Computed values

ordered Zr0.5Ti0.5GeO4 (Immm) by DFT-HSE06 (remark: doubtful: it includes the strain energy of another functional's geometry) → ΔE_mix vs. Cmmm TiGeO4 and Cmmm ZrGeO4 7.813 meV per atom